DFT results

Q: What does PBEsol give for the band of the bend of OH bonded to Hf (mixed with the torsion of OH bonded to Si; one mode per cell) at the reacting site after the step Hf-O-H* + ZrCl4 → Hf-O-ZrCl3* + HCl (earlier: HfCl4 binds at O-H and loses Cl as HCl, then H2O replaces the grafted group's Cl with OH, releasing HCl (three times)) on hydroxylated α-cristobalite SiO2(101) (single silanols, 4.9 OH/nm²) (cell area 1.6 nm²) (remark: not checked against measurements; the product may have lower forms; rough, from few k-points)?
A: The IR intensity per cell summed over both in-plane directions is 81 km/mol.